DFT results

r2SCAN+rVV10//rev-vdW-DF2 gives the reaction Al(CH3)* → Al* + CH3* on Co(0001) (remark: the same calculation in rev-vdW-DF2 missed its lab check) an Ea from the adsorbed reactant of 1.24 eV.
rev-vdW-DF2 predicts that the decomposition of *Al(CH3)3 to *Al(CH3)2 and *CH3 over Al-terminated θ-CuAl2(001) already covered by 21.9 Cu adatoms per nm² (cell cross-section 1.46 nm^2) (remark: this method missed its lab check on clean surfaces' barriers; the surface itself rearranges; the layer rearranges into a lower form than its reference; an adsorbed state may be short-lived; the layer has a lower arrangement that the search missed; the barrier may be too high, as the path starts above the reactants' lowest state; counts from the reactant's rearranged layer; the top may be too high, as its layer is in a higher form than the reactant's; the layer is metastable) has an Ea from the adsorbed reactant of 0.53 eV.
r2SCAN+rVV10//rev-vdW-DF2 predicts that the reaction CH3CH2I* → CH2CH2I* + H* on Ru(0001) precovered with 1.9 (EtCp) per nm² (1.59 nm² cell) (remark: the same calculation in rev-vdW-DF2 missed its lab check on clean surfaces' barriers; the saddle is mainly another motion than the bond's breaking; a reactant or product has no intact minimum; further bonds break past the saddle) has an Ea from the adsorbed reactant of 0.08 eV.
RPBE//rev-vdW-DF2 gives splitting of Mo(CH2CHCH2)(CO)* into co-products Mo(CH2CHCH2)* and CO* on the (110) face of molybdenum an Ea from the adsorbed reactant of 0.95 eV.
RPBE//rev-vdW-DF2 gives Al(CH3)2Cl* → Al(CH3)2* + Cl* on W(110) (remark: it probably has a faster way to split) an Ea from the adsorbed reactant of 0.07 eV and a transition-state energy referenced to the vapour-phase reactant of -0.91 eV.
rev-vdW-DF2 predicts that the reaction Al(CH3CH(CH2)CH3)2(EtCp)* → Al(CH3CH(CH2)CH3)(EtCp)* + CH3CH(CH2)CH3* on Al/Ir-terminated IrAl(110) (remark: this method missed its lab check; only an estimate, as no saddle converged) has an Ea from the adsorbed reactant of 0.56 eV and a transition-state energy referenced to the vapour-phase reactant of -2.80 eV.
r2SCAN+rVV10//rev-vdW-DF2 predicts that the reaction TiI* → Ti* + I* on Si-terminated C54-TiSi2(111) (remark: the same calculation in rev-vdW-DF2 missed its lab check) has an Ea from the adsorbed reactant of 0.83 eV.
optB88-vdW//rev-vdW-DF2 gives the reaction CH2NH* → CHNH* + H* on Cu(111) (remark: the same calculation in rev-vdW-DF2 missed its lab check) an Ea from the adsorbed reactant of 1.25 eV and a transition-state energy referenced to the vapour-phase reactant of 0.49 eV.